Co/Si-terminated CoSi2(110) with adsorbed SiFI2 by rev-vdW-DF2 -> shortest bond from adsorbate Si to surface Co 2.20 Å, shortest bond from adsorbate Si to surface Si 2.81 Å, shortest bond from adsorbate I to surface Co 2.64 Å, F-Si bond length within the adsorbate 1.61 Å, longest Si-I bond length within the adsorbate 2.72 Å